DFT results

At the r²SCAN level, Zr2GeSiO8 (C2, monoclinic) (remark: doubtful) shows an orientationally averaged effective hole mass (harmonic average) of 2.921 m0.
According to PET-OMAD-S (machine-learned potential), bromine on the sulfur site (Br_S) (next to 1 Cd and 3 Hg) in MgCdHg3S5 (R3m, rhombohedral) (1/20 substitution) has a substitution energy E_sub of -0.4 eV.
At the r²SCAN level, ZnSn2Bi (11-20) (R3m, rhombohedral) (slab thickness = 6.5 Å) shows a surface energy σ of 0.4 J m-2.
According to r²SCAN, MnPdTe4 (C2/m, monoclinic) (remark: doubtful) has a bulk modulus B0 of 35 GPa.